First-principles data

The etch step *AlCl + *Cl → AlCl2(g) (the Al is an adatom, and takes Cl from the terrace) on RuAl(110) with a terrace Cl coverage of 1.0 nm⁻² (1.00 nm² cell) was studied in r²SCAN+rVV10 (remark: r2SCAN+rVV10's magnetism here may be an artefact), where its zero-point-energy contribution to the activation barrier equals -0.01 eV. Within scalar-relativistic LDA, the sodium–calcium neutral-atom pair in isolation (lowest electronic state found, relative to the separate atoms) (remark: not checked against measurements) is found to have an E_int at R = 1.5 Å of 9.958 eV, an E_int at R = 1.6 Å of 7.164 eV, an E_int at R = 1.8 Å of 4.017 eV, an E_int at R = 2 Å of 2.461 eV, an E_int at R = 2.2 Å of 1.568 eV and an E_int at R = 2.4 Å of 0.898 eV. Y/Nb co-doped orthorhombic Pbcn HfO2 with 6.25% Y and 6.25% Nb on the cation sites (stress-free, one quasi-random Hf28Y2Nb2O64 cell) was studied in r²SCAN+rVV10 (remark: not checked against measurements), where its smallest pseudocubic lattice constant equals 4.921 Å, its intermediate pseudocubic lattice constant equals 5.207 Å and its longest pseudocubic lattice constant equals 5.715 Å. A self-supporting film (orientation (110), thickness 0.68 nm) of Ir (Fm-3m) (5 atomic layers, with 9.5 F atoms/nm² adsorbed in an ordered layer on the top face) was studied in RPBE on rescaled r²SCAN geometries (remark: this method missed its lab check on elements' work functions), where its average work function of the top and bottom surfaces equals 6.08 eV. Within rev-vdW-DF2, SiH2Br2* → SiHBr2* + H* on the Si-terminated C54-TiSi2(111) surface (remark: this method missed its lab check; no saddle, as the path falls straight to the products; the top lies below the separated reactants or products) is found to have a top of the proposed energy profile, referenced to the adsorbed reactant of -0.02 eV and an E_max of the proposed path vs. gas-phase reactant of -0.61 eV. Within HSE06, the H(i)–V(N) pair in Si2N2O (Cmc2_1) (charge -1, spin 1/2, about C1 symmetry, nucleus: Si with 1 O at 1.63 Å and 3 N at 1.72 to 1.73 Å, 3.13 Å from the atom with the most spin) (remark: this charge is never the stable one; the isotropic part lacks core polarization) is found to have a smallest-magnitude principal value of the ²⁹Si hyperfine tensor of -44.2 MHz, an intermediate-magnitude principal value of the ²⁹Si hyperfine tensor of -44.3 MHz and a ²⁹Si principal hyperfine coupling constant of largest magnitude of -52.9 MHz. The reaction SiH2Cl2(g) → SiHCl2* + H* (dissociative adsorption) at the two atoms of one dimer (bare Ge and bare Ge) on otherwise H-covered Ge(001) with a (2×1) reconstruction (2.56 nm² cell) was studied in transition-state theory on r²SCAN+rVV10 (remark: this method missed its lab check on barriers), where its log₁₀ of the rate of crossing the barrier from the gas, per free site, in s⁻¹, at p = 1 Torr and T = 300 °C equals 0.4, its log₁₀ of the rate of crossing the barrier from the gas, per free site, in s⁻¹, at p = 1 Torr and T = 400 °C equals 0.6, its log₁₀ of the rate of crossing the barrier from the gas, per free site, in s⁻¹, at p = 1 Torr and T = 500 °C equals 0.7, its log10 of the surface reaction rate constant in s⁻¹, starting from the adsorbed state, at 300 °C equals 7.9, its log10 of the surface reaction rate constant in s⁻¹, starting from the adsorbed state, at 400 °C equals 8.5 and its log10 of the surface reaction rate constant in s⁻¹, starting from the adsorbed state, at 500 °C equals 8.9. SiMe3(OH) adsorbed on bare NiSi(010), in the setting Pnma, whose b is the shortest axis (coverage 0.89 per nm², intact) was studied in r²SCAN+rVV10 (remark: not checked against measurements; the thin slab distorts; the surface is metastable, as it has a lower form), where its adsorbate binding energy E_b (more negative = stronger binding) equals -1.35 eV.